First-principles data

Q: What does r2SCAN give for the (10-10) surface of MgZnSSe (P63mc, No. 186) (3.5 Å thick film)?
A: The CBM depth below vacuum is 2.8 eV.

Task: estimate the HSE06+D3(BJ) result for a sheet of FeTaTe3 (P21/m) (2 layers).
Answer: net magnetization 0.5 μB per atom

Task: estimate the PBEsol result for LiNbO3-type LiReO3.
Answer: electronic density of states near the Fermi level (within about 0.4 eV) 0.454 states/eV per atom

Q: What does HSE03 give for Ba2Sr6Au (Fm-3m, No. 225) (remark: doubtful)?
A: The electronic density of states near the Fermi level (within about 0.2 eV) is 1.132 states/eV per atom.

Q: What does PBEsol give for L11 PtCu (R-3m)?
A: The electronic density of states near the Fermi level (within about 0.4 eV) is 0.539 states/eV per atom.

Q: What does PBEsol give for the (100) surface of Cu2ZnO3 (Pmmn, No. 59) (3.9 Å thick film)?
A: The CBM depth below vacuum is 5.4 eV.

Task: estimate the WC result for AgGeSiP3 (Cm, No. 8).
Answer: electronic density of states near the Fermi level (within about 0.4 eV) 0.141 states/eV per atom

Task: estimate the r2SCAN result for the (11-20) surface of CsScS2 (R3m, No. 160) (13.4 Å thick film).
Answer: calculated energy gap 2.1 eV

Q: What does optB88-vdW give for PdAu2Al6 (C2/m, No. 12)?
A: The electronic density of states near the Fermi level (within about 0.4 eV) is 0.330 states/eV per atom.

Task: estimate the N12 result for Hf4C3 (R-3m, No. 166).
Answer: electronic density of states near the Fermi level (within about 0.2 eV) 0.385 states/eV per atom

Q: What does SevenNet-l3i5 (machine-learned potential) give for In3Ga4PAs6 (Cm, No. 8)?
A: The K0 is 55 GPa.

Task: estimate the HSE06 result for In replacing Hg (In_Hg) in AgHg2AlTe4 (I-42m, No. 121) (25% In substitution).
Answer: calculated largest energy gap near the Fermi level 0.656 eV and calculated occupied-unoccupied gap 0.000 eV

Q: What does PBEsol+DMFT give for Mo3VSe4Te4 (P3m1, No. 156)?
A: The maximum dynamically screened moment of a d shell in the paramagnetic state is 0.703 μB and the largest instantaneous d-shell moment m_inst is 1.948 μB.

Task: estimate the PBEsol+SOC result for the (001) surface of LaCrS3 (Pnma, No. 62) (6.5 Å thick film).
Answer: CBM depth below vacuum 3.9 eV

Task: estimate the WC result for FeAl2Cd4 (C2/m).
Answer: electronic density of states near the Fermi level (within about 0.4 eV) 0.509 states/eV per atom, spin polarisation near the Fermi level -33.91 % and highest spin magnetic moment among all atomic sites 1.426 μB

Q: What does PBEsol give for the (100) surface of WPt2Ni (I4/mmm, No. 139) (5.7 Å thick film)?
A: The work function is 5.3 eV.

Task: estimate the PBEsol result for Hf2Co3Si4 (P21/c, No. 14).
Answer: electronic density of states near the Fermi level (within about 0.4 eV) 0.518 states/eV per atom

Q: What does HSE06 give for rhombohedral barium bismuth oxide (R-3, No. 148)?
A: The ΔEf is -1.8 eV/atom.

Q: What does MS0 give for the (100) surface of ordered Ba0.5Ca0.5 (P4/nmm, No. 129) (14.0 Å thick film)?
A: The electronic density of states near the Fermi level (within about 0.2 eV) is 1.115 states/eV per atom.

Q: What does PBEsol give for the (010) surface of PdSnS (Pca21, No. 29) (18.3 Å thick film)?
A: The work function is 4.1 eV.

Q: What does HSE06 give for P replacing Se (P_Se) (next to 2 Ge, 3 Li and 1 Zr) in Li2GeZrSe4 (P2/m, No. 10) (12.5% P substitution)?
A: The calculated occupied-unoccupied gap is 0.000 eV.

Q: What does r2SCAN give for a neutral missing S atom (v_S) (next to 1 Ag, 1 Sc and 2 Zr) in ScAgZrS4 (Imma, No. 74) (28-atom supercell, elemental reference states)?
A: The E_f is 3.6 eV.

Task: estimate the PET-MAD-S 1.6 (machine-learned potential) result for Zn substituting for Cd (site 1 of 8) in Cd4S3Se (R3m) (1 in 24).
Answer: substitution energy -0.2 eV

Q: What does WC give for a 2D sheet of In3GaSe3S?
A: The calculated largest energy gap near the Fermi level is 1.573 eV and the calculated occupied-unoccupied gap is 1.573 eV.